First-principles data

initially bare Mo(110), then modified (added H: 21.5 per nm²), recoil ejection of Mo from the surface, kick along the outward normal to the Mo atom, which has 10 Mo-Mo and 4 Mo-H bonds to the surface and lies 1.17 Å below the highest atom, 0.84 nm² cell at 0 K, one trajectory after a recoil of 10.13 eV / r2SCAN molecular dynamics / net upward shift of the molybdenum atom 13.22 fs into the trajectory 0.58 Å / net upward shift of the molybdenum atom 23.97 fs into the trajectory 1.01 Å / net upward shift of the molybdenum atom 37.17 fs into the trajectory 1.52 Å / net upward shift of the molybdenum atom 52.57 fs into the trajectory 2.06 Å / net upward shift of the molybdenum atom 67.97 fs into the trajectory 2.54 Å / net upward shift of the molybdenum atom 85.57 fs into the trajectory 3.00 Å